Calculated properties

## IrRh4 [I4/m], (110) face, thickness t = 12.7 Å
r2SCAN results
mean distance to the nearest neighbour: 2.627 Å
distance between the film's outermost nuclei: 11.65 Å
shortest distance between two atoms: 2.579 Å

## Sn5Ge5Si6 [P3m1], Sb substituting for Ge (site 5 of 5), 1 in 15
LDA results
theoretical gap between filled and empty levels: 0.000 eV

## Zr3NbGa2C2 [P3m1]
r2SCAN results
lattice constant a: 3.280 Å
lattice constant c: 13.98 Å

## MgZnGa4O8 [R3m], neutral Zn-on-Mg antisite, 56-atom cell
r2SCAN results
mean outward shift of the defect site's first shell of neighbours: 0.026 Å
largest shift of a host atom: 0.028 Å

## MnRh2Zr [Fm-3m], neutral Rh-on-Zr antisite defect, 32 atoms/cell
LDA results
density of states within about 0.4 eV of the Fermi level: 0.633 states/eV per atom
spin polarisation near the Fermi level: -0.78 %
net spin moment of the cell: 36.84 μB
largest spin moment on one atom: 3.765 μB

## AlBiS2 [R-3m], (11-20) face, thickness t = 10.5 Å
HSE06 results
ionization potential: 5.21 eV

## Al4CuRh5 [P4/mmm], (110) face, thickness t = 6.3 Å
HSE06 results
work function: 4.78 eV

## CuSbS2 [P-1], neutral S vacancy (3-fold site), 32-atom cell, from the pure elements
r2SCAN results
defect formation energy: 1.99 eV

## BaCuZn2 [R-3m]
PBEsol results
energy of formation: -0.14 eV per atom

## MoSe8TaW2 [Cm], Te incorporated on the Se sublattice (site 8 of 8), 3.12% Te-doped
r2SCAN+D3(BJ) results
lattice constant a: 26.65 Å
lattice constant b: 3.346 Å
lattice constant c: 5.798 Å
mean distance from the doped site to its 3 nearest neighbours: 2.739 Å
change in volume per atom: 0.905 %

## CFeLa2Zn [P4/mmm]
PBEsol results
density of states within about 0.4 eV of the Fermi level: 0.703 states/eV per atom
shear modulus (Hill average): 43.79 GPa
Young's modulus (Hill average): 113.7 GPa
elastic constant C11: 184.7 GPa
elastic constant C12: 34.62 GPa
elastic constant C13: 32.13 GPa

## CuNiPtRu [Imm2]
PBEsol results
mean distance from Ru to its 12 nearest neighbours: 2.607 Å

## AlFe2Zn [P4/mmm]
PBEsol results
volume: 12.1 Å³ per atom

## TaRh3, (0001) film, about 11 Å thick, with Co for the outermost Rh
r2SCAN results
theoretical band gap: 0.00 eV

## BaP10 [Cmc21]
HSE06 results
theoretical widest gap near the Fermi level: 1.965 eV
theoretical gap between filled and empty levels: 1.965 eV

## AlMgZn [P31m]
HSE06 results
density of states within about 0.4 eV of the Fermi level: 0.272 states/eV per atom

## As3SnZn2 [Cc], (010) face, thickness t = 6.1 Å
r2SCAN results
work function: 5.61 eV

## Mn2Hf2ZrS8 [C2]
HSE06 results
theoretical band gap: 1.40 eV

## Mo2NiRu3 [P-6m2], (11-20) face, thickness t = 4.1 Å
PBEsol results
net moment: 0.00 μB per atom

## GeS2Se4Sn2, Bi incorporated on the Sn sublattice in a sheet, 25% Bi-doped
LDA results
work function: 6.11 eV

## Co6CuTi5 [Immm], (001) face, thickness t = 18.1 Å
r2SCAN results
surface energy: 2.31 J/m²

## Ag2Ca4GaZn [R-3m], (11-20) face, thickness t = 7.7 Å
HSE06 results
work function: 3.17 eV

## C3MoTi2 [Pnma], Ta incorporated on the Ti sublattice (site 1 of 2), 1 out of 16
HSE06 results
remark: doubtful: the cell isn't fully relaxed
density of states within about 0.4 eV of the Fermi level: 0.249 states/eV per atom

## AgK2Sb [Cmcm], Se incorporated on the Sb sublattice, 12.5% Se-doped
r2SCAN results
remark: doubtful
net spin moment of the cell: 0.245 μB
largest spin moment on one atom: 0.009 μB